HgFeC4N4S4 (I-4, tetragonal) / PBEsol+DMFT / largest screened d-shell local moment in the paramagnetic phase 3.550 μB / maximum equal-time d-shell moment 3.618 μB
MgMnRhPt, (110) film, about 9 Å thick, with Zn for the outermost Mg / PBEsol+DMFT / largest screened d-shell local moment in the paramagnetic phase 4.085 μB / maximum equal-time d-shell moment 4.166 μB
B2 CoAl (Pm-3m), Ti substituting for Co, 1 in 16 / PBEsol+DMFT / largest screened d-shell local moment in the paramagnetic phase 0.336 μB / maximum equal-time d-shell moment 1.643 μB
PdAl (P213), Cr substituting for Al, 1 in 16 / PBEsol+DMFT / largest screened d-shell local moment in the paramagnetic phase 4.164 μB / maximum equal-time d-shell moment 4.278 μB
MnFePt3Ni3 (Pmmm, orthorhombic) / PBEsol+DMFT / largest screened d-shell local moment in the paramagnetic phase 3.743 μB / maximum equal-time d-shell moment 3.879 μB
Co2Pd2Ni5 (C2/m, monoclinic), (100) surface plane, 10.2 Å film / PBEsol+DMFT / largest screened d-shell local moment in the paramagnetic phase 1.889 μB / maximum equal-time d-shell moment 1.964 μB
Pt2PdSn6 (P-3m1, trigonal), (10-10) surface plane, 3.9 Å film / PBEsol+DMFT / largest screened d-shell local moment in the paramagnetic phase 0.000 μB / maximum equal-time d-shell moment 0.693 μB / quasiparticle mass renormalisation 1.002
Ni4SnSiO8 (F-43m) / PBEsol+DMFT / largest screened d-shell local moment in the paramagnetic phase 1.875 μB / maximum equal-time d-shell moment 1.908 μB